Computed values

| compound | space group | case | theory | remark | heat of formation [eV atom⁻¹] | measured |
|---|---|---|---|---|---|---|
| Sc3AuO6 | P-1 | - | r2SCAN+D3(BJ) | - | -3.0 | - |
| Sc4SnGeO4 | Cmmm | - | HSE06 | doubtful: it includes the strain energy of another functional's geometry | -2.6 | - |
| Zn3Be3Si5GeAs12 | #1 | - | PET-MAD-S 1.6 (machine-learned potential) | - | -0.3 | - |
| Sn2InAg3 | #63 | - | r2SCAN | - | 0.1 | - |
| WSi3C4 | #8 | - | PET-OMAD-S (machine-learned potential) | - | 0.2 | - |
| La6SeSO6 | #146 | - | optPBE-vdW | doubtful: it includes the strain energy of another functional's geometry | -3.2 | - |
| In4AlGa3S6Se2 | - | sheet | r2SCAN | - | -0.7 | - |
| Sn2BiSbSe5 | Cm | - | r2SCAN | - | -0.3 | - |
| InAgMg2Se4 | #121 | - | r2SCAN | - | -1.0 | - |
| Pd6Y2Sb3 | #189 | - | optB86b-vdW | doubtful: it includes the strain energy of another functional's geometry | -0.6 | - |
| RhMgSr2O6 | #87 | - | r2SCAN | not the ground state | -2.2 | - |
| TiHfSe4 | #12 | free-standing 2D crystal, layer number N = 1 | PET-OMAD-S (machine-learned potential) | doubtful: it includes the strain energy of another functional's geometry | -1.2 | - |
| Al2Y3S6 | #12 | - | r2SCAN | - | -1.7 | - |
| Ca2AgN | Cmcm | - | r2SCAN | - | -0.7 | - |
| Al5Co4Ir | #65 | - | PBEsol | - | -0.7 | - |
| Ga6Au6Ni2Co | #146 | - | PET-OMat-S (machine-learned potential) | - | -0.1 | - |
| InPt8 | #139 | - | vdW-DF-C09 | doubtful: it includes the strain energy of another functional's geometry | -0.2 | - |
| Zn2Ca2SiGe | #187 | - | HSE06 | doubtful: it includes the strain energy of another functional's geometry | -0.5 | - |
| Cu7Zn2Ga2 | Imm2 | - | MS-B86bl | doubtful: it includes the strain energy of another functional's geometry | -0.1 | - |
| LaYbO3 | Pnma | - | PBEsol | - | -3.2 | - |
| SnPbSr2O | #123 | - | optPBE-vdW | - | -1.3 | - |
| Mo2NbSe6 | #8 | - | rev-vdW-DF2 | doubtful: it includes the strain energy of another functional's geometry | -0.7 | - |
| FeNbSe2 | #14 | free-standing 2D crystal, layer number N = 1 | rVV10 | - | -0.4 | - |
| HfTiCu3 | P4/nmm | - | TM | doubtful: it includes the strain energy of another functional's geometry | -0.1 | - |
| Au2Zr | #139 | - | BEEF-vdW | doubtful: it includes the strain energy of another functional's geometry | -0.5 | - |
| AlZnIr2 | #225 | - | PET-OMat-S (machine-learned potential) | - | -0.6 | - |
| InAgSeSO8 | #8 | - | MACE-MPA-0 (machine-learned potential) | - | -1.2 | - |
| Fe4V3TaP4 | #6 | - | rSCAN | doubtful: it includes the strain energy of another functional's geometry | -0.7 | - |
| CeRh2Ge2 | I4/mmm | - | SevenNet-0 (machine-learned potential) | - | -0.9 | - |
| V2TiHfGe2 | #63 | - | LDA | doubtful: it includes the strain energy of another functional's geometry | -0.6 | - |
| Ga6P2As3Sb | #25 | - | AM05 | - | -0.3 | - |
| Cr23C6 | Fm-3m | - | MS-B86bl | - | 0.1 | formation enthalpy -87.2 kcal/mol, or -0.13 eV/atom (298 K) |